DFT results

Calculations on PuCa₂SrTe₄ (P2/m) with r²SCAN+rVV10 yield a band centre from the Fermi level (filled shells, Te 5p) of -3.60 eV.
With r2SCAN, we obtain for SnHf₂Sb₃ (P4̄m2) a band centre from the Fermi level (filled shells, Sb 5s) of -9.51 eV, an electrons per atom (filled shells, Sb 5p) of 3.5 and a band centre from the Fermi level (filled shells, Sb 5p) of -3.08 eV.
Calculations on BiGaInCa (Pmmm) with r²SCAN+rVV10 yield a band centre from the Fermi level (filled shells, Ga 4p) of -2.87 eV, an electrons per atom (filled shells, Bi 6s) of 1.8, a band centre from the Fermi level (filled shells, Bi 6s) of -11.00 eV, an electrons per atom (filled shells, Bi 6p) of 3.6 and a band centre from the Fermi level (filled shells, Bi 6p) of -2.76 eV.
Calculations on Bi₃SnLa₈Te₄ (R3̄m) with r²SCAN+rVV10 yield a band centre from the Fermi level (filled shells, Te 5s) of -12.06 eV, an electrons per atom (filled shells, Te 5p) of 4.4 and a band centre from the Fermi level (filled shells, Te 5p) of -3.84 eV.
With r2SCAN, we obtain for SnCu₂SeS₂ (Cmc2₁) a band centre from the Fermi level (filled shells, Se 4p) of -4.36 eV, an electrons per atom (filled shells, S 3p) of 4.8 and a band centre from the Fermi level (filled shells, S 3p) of -4.35 eV.
Calculations on Cs3NaPu2I9 (C2/m) with r²SCAN+U yield a band centre from the Fermi level (filled shells, I 5p) of -3.47 eV.
With r²SCAN+rVV10, we obtain for K2TlAs (Pbcm) a band centre from the Fermi level (filled shells, As 4s) of -9.13 eV, an electrons per atom (filled shells, As 4p) of 4.2 and a band centre from the Fermi level (filled shells, As 4p) of -0.85 eV.
With r²SCAN+rVV10, we obtain for AgGe₂SbTe₄ (Fmm2) a band centre from the Fermi level (filled shells, Sb 5s) of -9.48 eV, an electrons per atom (filled shells, Sb 5p) of 2.8, an electrons per atom (filled shells, Te 5s) of 1.8, a band centre from the Fermi level (filled shells, Te 5s) of -11.62 eV, an electrons per atom (filled shells, Te 5p) of 4.3 and a band centre from the Fermi level (filled shells, Te 5p) of -3.21 eV.
Calculations on Sn₄Sb₂AsSe (Fmm2) with r²SCAN+rVV10 yield a band centre from the Fermi level (filled shells, Se 4p) of -3.21 eV.
Calculations on HfZr3In2C2 (P3m1) with r2SCAN yield a band centre from the Fermi level (filled shells, In 5p) of -2.24 eV, an electrons per atom (filled shells, C 2p) of 3.3 and a band centre from the Fermi level (filled shells, C 2p) of -3.29 eV.
Calculations on In₂Sc₃Te₆ (C2/m) with r²SCAN+rVV10 yield a band centre from the Fermi level (filled shells, Te 5s) of -11.04 eV, an electrons per atom (filled shells, Te 5p) of 4.6 and a band centre from the Fermi level (filled shells, Te 5p) of -2.57 eV.
With r²SCAN+rVV10, we obtain for BiTl₃Po (P2₁/m) a band centre from the Fermi level (filled shells, Bi 6p) of -2.68 eV, an electrons per atom (filled shells, Po 6p) of 4.2 and a band centre from the Fermi level (filled shells, Po 6p) of -2.54 eV.
Calculations on NiLaP (P6₃/mmc) with r2SCAN yield a band centre from the Fermi level (filled shells, P 3p) of -3.51 eV.
Calculations on Os₂YbP₂ (I4/mmm) with r2SCAN yield a band centre from the Fermi level (filled shells, P 3p) of -5.97 eV.
With r²SCAN+rVV10, we obtain for La₂BaTe₃ (P3̄m1) a band centre from the Fermi level (filled shells, Te 5s) of -12.02 eV, an electrons per atom (filled shells, Te 5p) of 4.7 and a band centre from the Fermi level (filled shells, Te 5p) of -3.75 eV.
Calculations on Zr2CTe (R3m) with r2SCAN yield a band centre from the Fermi level (filled shells, Te 5p) of -4.23 eV.
With r2SCAN, we obtain for UAgLi₂Se₄ (P2/m) a band centre from the Fermi level (filled shells, Se 4p) of -2.51 eV.
Calculations on Rh₂EuAs₂ (I4/mmm) with r2SCAN yield a band centre from the Fermi level (filled shells, As 4s) of -12.16 eV, an electrons per atom (filled shells, As 4p) of 3.4 and a band centre from the Fermi level (filled shells, As 4p) of -4.51 eV.
Calculations on Sb₃Te₂Se₂ (C2/m) with r²SCAN+rVV10 yield a band centre from the Fermi level (filled shells, Te 5p) of -3.41 eV, an electrons per atom (filled shells, Se 4p) of 4.4 and a band centre from the Fermi level (filled shells, Se 4p) of -3.76 eV.
Calculations on Np₂Rb₅Cl₁₂ (P1̄) with r²SCAN+U yield a band centre from the Fermi level (filled shells, Cl 3p) of -2.57 eV.
With r²SCAN+rVV10, we obtain for Y₄SbAs₂Te (P2/m) a band centre from the Fermi level (filled shells, Te 5p) of -4.12 eV.
With r²SCAN+rVV10, we obtain for CuTlSbTe₃ (P2₁/m) a band centre from the Fermi level (filled shells, Sb 5s) of -8.92 eV, an electrons per atom (filled shells, Sb 5p) of 2.7, an electrons per atom (filled shells, Te 5s) of 1.8, a band centre from the Fermi level (filled shells, Te 5s) of -10.97 eV, an electrons per atom (filled shells, Te 5p) of 4.3 and a band centre from the Fermi level (filled shells, Te 5p) of -2.43 eV.
With r²SCAN+rVV10, we obtain for Y₅Te₅S₂ (C2/m) a band centre from the Fermi level (filled shells, S 3p) of -4.54 eV.
With r²SCAN+rVV10, we obtain for Bi₂La₄SbP (P2/m) a band centre from the Fermi level (filled shells, P 3p) of -1.98 eV.
With r²SCAN+rVV10, we obtain for ScFeCsSe₃ (Cmcm) a band centre from the Fermi level (filled shells, Se 4p) of -3.33 eV.
With r2SCAN, we obtain for Zr₂GeAs₃ (P4̄m2) a band centre from the Fermi level (filled shells, As 4s) of -10.89 eV, an electrons per atom (filled shells, As 4p) of 3.6 and a band centre from the Fermi level (filled shells, As 4p) of -2.99 eV.
With r²SCAN+rVV10, we obtain for La₂SrAs₃ (P3̄m1) a band centre from the Fermi level (filled shells, As 4p) of -1.01 eV.
Calculations on LaRhBi3 (Pbcm) with r²SCAN+rVV10 yield a band centre from the Fermi level (filled shells, Bi 6s) of -11.07 eV, an electrons per atom (filled shells, Bi 6p) of 3.2 and a band centre from the Fermi level (filled shells, Bi 6p) of -2.85 eV.
With r2SCAN, we obtain for SnHf₂C (R3̄m) a band centre from the Fermi level (filled shells, C 2p) of -4.10 eV.
Calculations on Y6C4Te (Cmcm) with r2SCAN yield a band centre from the Fermi level (filled shells, Te 5p) of -3.95 eV.
Calculations on La₈P₃Se₄S (R3̄m) with r²SCAN+rVV10 yield a band centre from the Fermi level (filled shells, Se 4p) of -4.16 eV, an electrons per atom (filled shells, S 3p) of 4.5 and a band centre from the Fermi level (filled shells, S 3p) of -4.54 eV.
Calculations on Y₆As₂Te₃S (C2/m) with r²SCAN+rVV10 yield a band centre from the Fermi level (filled shells, Te 5s) of -12.52 eV, an electrons per atom (filled shells, Te 5p) of 4.6, a band centre from the Fermi level (filled shells, Te 5p) of -4.13 eV, an electrons per atom (filled shells, S 3p) of 4.6 and a band centre from the Fermi level (filled shells, S 3p) of -5.59 eV.